First-principles data

Crystal; System; Theory; Remark; Solution energy (taking up monoclinic HfO2 and giving off rutile TiO2) [eV per Hf]; Change in vacuum-level offset upon doping (face nearer the dopants minus far face) [eV]
substrate-free ultrathin film of anatase-type TiO₂ (parent space group I41/amd, (101) orientation, 6 cation layers); dopants in the surface cation layer: 1 Hf for Ti in a bare 2×1 cell of 39 Å²; r2SCAN+rVV10; not checked against measurements; 0.486; 0.16